Calculated properties

ωB97M-V/SMD//B3LYP-D4 gives the aqueous cleavage of the In-P bond of In(OH)2(H2O)-PH2 (a cluster model of InP) by acid hydrolysis with H3O⁺ (4 further explicit waters, etchant at 1 mol/L, hydrolysis) (remark: this method missed its lab check; the metal has fewer neighbors than in many solids, so may react far more easily than its film; the metal may hold too few waters; ωB97M-V's barriers on metals are below measured ones) a Gibbs energy of activation at 25 °C taken as the largest increase from the reactants or any preceding minimum of 95.9 kJ/mol and a log10 of the reaction rate per bond in 1/s from the Eyring equation at 25 °C with 1 M etchant of -4.0.

ωB97M-V/C-PCM//B3LYP-D4 predicts that Si(OSiH3)2(OH)–CH3 + H3PO4 (aqueous Si–C cleavage, low-k organosilicate cluster model) (3 further explicit waters, etchant at 1 mol/L, direct path with no adduct) (remark: this method missed its lab check) has a Gibbs energy of activation at 25 °C taken as the largest increase from the reactants or any preceding minimum of 194.3 kJ/mol and a log10 of the reaction rate per bond in 1/s from the Eyring equation at 25 °C with 1 M etchant of -21.2.

ωB97M-V/SMD//B3LYP-D4 gives the aqueous cleavage of the Si-O bond of Si(OH)3-OB(OH)2 (a cluster model of borosilicate glass) by F⁻ with NH4⁺ (3 further explicit waters, etchant at 1 mol/L, its parts already together, associative path) (remark: this method missed its lab check) a Gibbs energy of activation at 25 °C taken as the largest increase from the reactants or any preceding minimum of 48.5 kJ/mol and a common logarithm of the transition-state theory (TST) rate per bond per second with 1 molar pre-associated etchant at 25 °C of 4.3.

LC-ωPBE-D3(BJ)/SMD//B3LYP-D4 gives aqueous-phase Si–H bond breaking induced by the NH2O⁻ ion in the Si native-oxide model cluster Si(OSiH3)2(SiH3)–H (3 further explicit waters, etchant at 1 mol/L, associative path) (remark: this method missed its lab check) a Gibbs energy of activation at 25 °C taken as the largest increase from the reactants or any preceding minimum of 49.2 kJ/mol and a log10 of the reaction rate per bond in 1/s from the Eyring equation at 25 °C with 1 M etchant of 4.2.

PBE0-D3(BJ)/SMD//B3LYP-D4 predicts that the aqueous cleavage of the Ti-O bond of TiF3-OSi(OH)3 (a cluster model of a silicate of Ti) by H2O2 (keeping its O-O bond) (3 further explicit waters, etchant at 1 mol/L, an alternative to the lowest path found, a path on which the metal first binds the new group) (remark: this method missed its lab check; the metal has fewer neighbors than in many solids, so may react far more easily than its film; the metal may hold too few waters; ωB97M-V's barriers on metals are below measured ones; forms with a further bridge, which can be much lower, were left out) has a Gibbs energy of activation at 25 °C taken as the largest increase from the reactants or any preceding minimum of 24.8 kJ/mol.

ωB97M-V/C-PCM//B3LYP-D4 gives the aqueous cleavage of the Ge-N bond of Ge(OH)3-NHGeH3 (a cluster model of germanium oxynitride) by water (3 further explicit waters, in pure water, associative path) (remark: this method missed its lab check) a Gibbs energy of activation at 25 °C taken as the largest increase from the reactants or any preceding minimum of 57.0 kJ/mol and a log10(k_Eyring/s⁻¹) per bond at 25 °C in pure water of 2.8.

ωB97M-V/SMD//B3LYP-D4 predicts that Si-O bond breaking by OH⁻ in the water-solvated Si(CH3)(OH)2-OSiH3 cluster model of a low-permittivity organosilicate (2 further explicit waters, etchant at 1 mol/L, associative path) (remark: this method missed its lab check) has a Gibbs energy of activation at 25 °C taken as the largest increase from the reactants or any preceding minimum of 54.5 kJ/mol, a log10 of the reaction rate per bond in 1/s from the Eyring equation at 25 °C with 1 M etchant of 3.2 and a log k2 (Eyring, per bond, k2 in M⁻¹ s⁻¹, 25 °C, infinite dilution) of 6.1.

PBE0-D3(BJ)/SMD//B3LYP-D4 gives the aqueous oxidation of the Si-H bond of Si-H at a corner of a ten-atom cage cut from silicon and capped with H, as on a (111) face (a cluster model of silicon) by H2O2 with HCl (3 further explicit waters, etchant at 1 mol/L, its parts already together, one-step oxidation) (remark: this method missed its lab check; B3LYP-D4 and ωB97M-V disagree, so the saddle may be misplaced) a Gibbs energy of activation at 25 °C taken as the largest increase from the reactants or any preceding minimum of 114.4 kJ/mol and a common logarithm of the transition-state theory (TST) rate per bond per second with 1 molar pre-associated etchant at 25 °C of -7.2.

LC-ωPBE-D3(BJ)/SMD//B3LYP-D4 gives the aqueous cleavage of the Ge-O bond of Ge(OH)3-OGe(OH)3 (a cluster model of GeO2) by F⁻ (6 further explicit waters, etchant at 1 mol/L, associative path) (remark: this method missed its lab check) a Gibbs energy of activation at 25 °C taken as the largest increase from the reactants or any preceding minimum of 54.6 kJ/mol and a log10 of the reaction rate per bond in 1/s from the Eyring equation at 25 °C with 1 M etchant of 3.2.

ωB97M-V/C-PCM//B3LYP-D4 predicts that the splitting of the silicon model compound Si(OH)3-SiH2SiH3 at the Si-Si bond by the HF2⁻ anion in water (3 further explicit waters, etchant at 1 mol/L, an alternative to the lowest path found, associative path) (remark: this method missed its lab check) has a Gibbs energy of activation at 25 °C taken as the largest increase from the reactants or any preceding minimum of 47.5 kJ/mol.

ωB97M-V/SMD//B3LYP-D4 predicts that scission of the In-O bond of In(OH)2(H2O)-OGa(OH)2(H2O) by H3PO4 in aqueous medium, with In(OH)2(H2O)-OGa(OH)2(H2O) a cluster model of an oxide of In, Ga, Zn or Sn such as IGZO or ITO (3 further explicit waters, etchant at 1 mol/L, an alternative to the lowest path found, a path on which the metal first binds the new group) (remark: this method missed its lab check; the metal has fewer neighbors than in many solids, so may react far more easily than its film; the metal may hold too few waters; ωB97M-V's barriers on metals are below measured ones; forms with a further bridge, which can be much lower, were left out) has a Gibbs energy of activation at 25 °C taken as the largest increase from the reactants or any preceding minimum of 43.6 kJ/mol.

LC-ωPBE-D3(BJ)/SMD//B3LYP-D4 gives aqueous Si-Si hydrolysis in SiGe modeled as the SiF3-Si(SiH3)2GeH3 cluster (3 further explicit waters, in pure water, associative path) (remark: this method missed its lab check) a Gibbs energy of activation at 25 °C taken as the largest increase from the reactants or any preceding minimum of 91.8 kJ/mol and a log10(k_Eyring/s⁻¹) per bond at 25 °C in pure water of -3.3.

ωB97M-V/C-PCM//B3LYP-D4 predicts that the aqueous cleavage of the Si-H bond of SiH-H on an edge of a ten-atom cage cut from silicon and capped with H, as on a (100) face (a cluster model of silicon) by water (helped by NH3) (3 further explicit waters, etchant at 1 mol/L, associative path) (remark: this method missed its lab check) has a Gibbs energy of activation at 25 °C taken as the largest increase from the reactants or any preceding minimum of 100.9 kJ/mol and a log10 of the reaction rate per bond in 1/s from the Eyring equation at 25 °C with 1 M etchant of -4.9.

ωB97M-V/SMD//B3LYP-D4 gives the reaction of SiH2(OH)-H with F⁻ in water that breaks the Si–H bond (3 further explicit waters, etchant at 1 mol/L, associative path) (remark: this method missed its lab check) a Gibbs energy of activation at 25 °C taken as the largest increase from the reactants or any preceding minimum of 85.5 kJ/mol, a log10 of the reaction rate per bond in 1/s from the Eyring equation at 25 °C with 1 M etchant of -2.2 and a log k2 (Eyring, per bond, k2 in M⁻¹ s⁻¹, 25 °C, infinite dilution) of -2.2.

PBE0-D3(BJ)/SMD//B3LYP-D4 gives the aqueous-phase Si-O bond breaking of the silylated oxide or low-k film cluster model SiH(CH3)2-OSiH3 by H3PO4 (3 further explicit waters, etchant at 1 mol/L, direct path with no adduct) (remark: this method missed its lab check) a Gibbs energy of activation at 25 °C taken as the largest increase from the reactants or any preceding minimum of 88.7 kJ/mol and a log10 of the reaction rate per bond in 1/s from the Eyring equation at 25 °C with 1 M etchant of -2.7.

PBE0-D3(BJ)/SMD//B3LYP-D4 predicts that the aqueous cleavage of the Si-O bond of Si(NH2)(OH)2-OSiH3 (a cluster model of silicon oxynitride) by F⁻ with NH4⁺ (3 further explicit waters, etchant at 1 mol/L, its parts already together, associative path) (remark: this method missed its lab check) has a Gibbs energy of activation at 25 °C taken as the largest increase from the reactants or any preceding minimum of 55.0 kJ/mol and a common logarithm of the transition-state theory (TST) rate per bond per second with 1 molar pre-associated etchant at 25 °C of 3.2.

ωB97M-V/SMD//B3LYP-D4 predicts that Si–O bond cleavage in Si(OH)2F-OSiH3 (a cluster model of SiO2) by H3PO4 in aqueous solution (2 further explicit waters, etchant at 1 mol/L, associative path) (remark: this method missed its lab check) has a Gibbs energy of activation at 25 °C taken as the largest increase from the reactants or any preceding minimum of 55.4 kJ/mol, a log10 of the reaction rate per bond in 1/s from the Eyring equation at 25 °C with 1 M etchant of 3.1 and a log k2 (Eyring, per bond, k2 in M⁻¹ s⁻¹, 25 °C, infinite dilution) of 3.1.

PBE0-D3(BJ)/SMD//B3LYP-D4 predicts that the aqueous cleavage of the Ti-N bond of TiF3-NHTi(OH)3 (a cluster model of the oxidised surface of a nitride of Ti) by H3PO4 (3 further explicit waters, etchant at 1 mol/L, a path on which the metal first binds the new group) (remark: this method missed its lab check; rough, as its top isn't a saddle; the metal has fewer neighbors than in many solids, so may react far more easily than its film; the metal may hold too few waters; ωB97M-V's barriers on metals are below measured ones; forms with a further bridge, which can be much lower, were left out) has a Gibbs energy of activation at 25 °C taken as the largest increase from the reactants or any preceding minimum of 37.7 kJ/mol and a log10 of the reaction rate per bond in 1/s from the Eyring equation at 25 °C with 1 M etchant of 6.2.

ωB97M-V/C-PCM//B3LYP-D4 predicts that Si–Si bond oxidation by ClO⁻ in water at a SiF2-Si edge site of the H-capped Si10 cage cluster modeling Si(100) (3 further explicit waters, etchant at 1 mol/L, an alternative to the lowest path found, multistep oxidation) (remark: this method missed its lab check; rough, as a constrained structure stands in for a saddle; only the oxidant's O transfer was searched, and its Cl transfer may be much faster) has a Gibbs energy of activation at 25 °C taken as the largest increase from the reactants or any preceding minimum of 41.2 kJ/mol.

PBE0-D3(BJ)/SMD//B3LYP-D4 predicts that Zr-O bond breaking by H2PO4⁻(aq) in ZrO2 modeled as a Zr(OH)3-OZr(OH)3 cluster (3 further explicit waters, etchant at 1 mol/L, an alternative to the lowest path found, a path on which the metal first binds the new group) (remark: this method missed its lab check; the metal has fewer neighbors than in many solids, so may react far more easily than its film; the metal may hold too few waters; ωB97M-V's barriers on metals are below measured ones; forms with a further bridge, which can be much lower, were left out) has a Gibbs energy of activation at 25 °C taken as the largest increase from the reactants or any preceding minimum of 41.0 kJ/mol.

r2SCAN-D4/SMD//B3LYP-D4 predicts that the H3PO4-promoted aqueous hydrolysis of the Si-Si bond of SiHF2-SiH3 (Si cluster model) (3 further explicit waters, etchant at 1 mol/L, an alternative to the lowest path found, associative path) (remark: this method missed its lab check) has a Gibbs energy of activation at 25 °C taken as the largest increase from the reactants or any preceding minimum of 95.1 kJ/mol.

ωB97M-V/SMD//B3LYP-D4 predicts that hydrolytic cleavage of the germanium–oxygen bond of the GeO2 model compound Ge(OH)3-OGe(OH)3 by H3O⁺ in aqueous acid (4 further explicit waters, etchant at 1 mol/L, an alternative to the lowest path found, associative path) (remark: this method missed its lab check; probably too high, as the hydronium must stay beside the bond) has a Gibbs energy of activation at 25 °C taken as the largest increase from the reactants or any preceding minimum of 46.4 kJ/mol.

LC-ωPBE-D3(BJ)/SMD//B3LYP-D4 predicts that Si–H bond oxidation in SiH(OH)2-H by aqueous HO2⁻ (3 further explicit waters, etchant at 1 mol/L, multistep oxidation) (remark: this method missed its lab check) has a Gibbs energy of activation at 25 °C taken as the largest increase from the reactants or any preceding minimum of 86.8 kJ/mol and a log10 of the reaction rate per bond in 1/s from the Eyring equation at 25 °C with 1 M etchant of -2.4.

ωB97M-V/C-PCM//B3LYP-D4 gives the aqueous Ti(OH)3-OTi(OH)3 + H2O2 reaction (Ti–O cleaved, etchant O–O bond preserved, TiO2 cluster model) (3 further explicit waters, etchant at 1 mol/L, an alternative to the lowest path found, a path on which the metal first binds the new group) (remark: this method missed its lab check; the metal has fewer neighbors than in many solids, so may react far more easily than its film; the metal may hold too few waters; ωB97M-V's barriers on metals are below measured ones; forms with a further bridge, which can be much lower, were left out) a Gibbs energy of activation at 25 °C taken as the largest increase from the reactants or any preceding minimum of 51.6 kJ/mol.